Task: estimate the r²SCAN+rVV10 result for Si/Ce-codoped ZrO<sub>2</sub> in the antipolar Pbca phase, 6.25 cation% Si and 6.25 cation% Ce (stress-free, one quasi-random Zr28Si2Ce2O64 cell).
Answer: average effective coordination number of Si 4.3, mean bond distance of Si to its bonded neighbours 1.719 Å, average effective coordination number of Zr 6.7, mean bond distance of Zr to its bonded neighbours 2.146 Å, average effective coordination number of Ce 6.7 and mean bond distance of Ce to its bonded neighbours 2.265 Å

Task: estimate the r²SCAN+rVV10 result for Si/Ti-codoped HfO<sub>2</sub> in the antipolar Pbca phase, 3.12 cation% Si and 3.12 cation% Ti (stress-free, one quasi-random Hf30SiTiO64 cell).
Answer: average effective coordination number of Si 4.7, mean bond distance of Si to its bonded neighbours 1.769 Å, average effective coordination number of Hf 6.8, mean bond distance of Hf to its bonded neighbours 2.130 Å, average effective coordination number of Ti 6.3 and mean bond distance of Ti to its bonded neighbours 2.034 Å